crystal	symmetry	system	functional	result
CoNi₆Cu	P4/mmm	-	PBEsol+DMFT	largest persistent d-electron local moment in the paramagnet 1.318 μ_B; largest instantaneous d-electron local moment 1.759 μ_B
Mn₂FeSn	F-43m	neutral Fe vacancy, 32-atom supercell	PBEsol+DMFT	largest persistent d-electron local moment in the paramagnet 3.040 μ_B; largest instantaneous d-electron local moment 3.311 μ_B
Ta₄Au	-	slab cut parallel to the (001) plane, slab thickness ca. 11 Å, Miller indices {110} in the underlying cubic lattice, Nb substitution at the outermost Ta positions	PBEsol+DMFT	largest persistent d-electron local moment in the paramagnet 0.096 μ_B; largest instantaneous d-electron local moment 1.760 μ_B; quasiparticle mass enhancement 1/Z 1.063
ZrNi₅Pt₃	Imm2	-	PBEsol+DMFT	largest persistent d-electron local moment in the paramagnet 0.338 μ_B; largest instantaneous d-electron local moment 1.042 μ_B; quasiparticle mass enhancement 1/Z 1.958
Ti₃V₃C₅N	P4/mmm	-	PBEsol+DMFT	largest persistent d-electron local moment in the paramagnet 0.424 μ_B; largest instantaneous d-electron local moment 1.785 μ_B
La2PdZnAs2O2	P-4m2	S substituting for As, 1 in 8	PBEsol+DMFT	largest persistent d-electron local moment in the paramagnet 0.039 μ_B; largest instantaneous d-electron local moment 0.792 μ_B
Y₂MnPt₃Si₄	P-4m2	neutral Si antisite on the Pt site (4-fold site), 30-atom supercell	PBEsol+DMFT	largest persistent d-electron local moment in the paramagnet 2.612 μ_B; largest instantaneous d-electron local moment 3.001 μ_B
Y6Ni2LiCu3Al6	P-6	-	PBEsol+DMFT	largest persistent d-electron local moment in the paramagnet 0.042 μ_B; largest instantaneous d-electron local moment 0.989 μ_B; quasiparticle mass enhancement 1/Z 1.025
(100)-oriented ordered Hf₀.₅Zr₀.₅NbSn surface	I4mm	film 4.0 angstroms in thickness	PBEsol+DMFT	largest persistent d-electron local moment in the paramagnet 0.243 μ_B; largest instantaneous d-electron local moment 1.783 μ_B; quasiparticle mass enhancement 1/Z 1.071
La4Ni3CO7	C2	middle pair	PBEsol+DMFT	largest persistent d-electron local moment in the paramagnet 0.703 μ_B; largest instantaneous d-electron local moment 1.076 μ_B
stannite silver zinc tin sulfide	-	Nb-on-Sn substitution, substitution level 1/4	PBEsol+DMFT	largest persistent d-electron local moment in the paramagnet 0.835 μ_B; largest instantaneous d-electron local moment 1.724 μ_B
MnPt₁₂In₃	P4/mmm	Mg-on-In substitution (site 1 of 2), substitution level 1/6	PBEsol+DMFT	largest persistent d-electron local moment in the paramagnet 3.909 μ_B; largest instantaneous d-electron local moment 4.018 μ_B